Calculated properties

| Formula | Symmetry | System | Theory | Frequency below which heat is carried (50%) [cm-1] | Frequency below which heat is carried (90%) [cm-1] |
|---|---|---|---|---|---|
| magnesium germanium phosphide | #122 | T/K = 300 | r²SCAN | 60 | 145 |
| Er2CuB4O10 | P21/c | at a temperature of 600 K | r²SCAN | 65 | 635 |
| gallium(II) sulfide | #12 | T/K = 300 | r2SCAN+rVV10 | 59 | 120 |
| alumina | #12 | T/K = 600 | r²SCAN | 118 | 238 |
| Cs$_3$Nb$_2$Br$_9$ | #194 | T/K = 300 | r2SCAN+rVV10 | 21 | 199 |
| LiCdBO3 | P-6 | at 600 K | r²SCAN | 58 | 240 |
| Sr3Fe2O4Cl2 | I4/mmm | at 300 K | r2SCAN+U | 86 | 292 |
| pyrochlore Nd$_2$Tc$_2$O$_7$ | - | T/K = 600 | r²SCAN | 59 | 206 |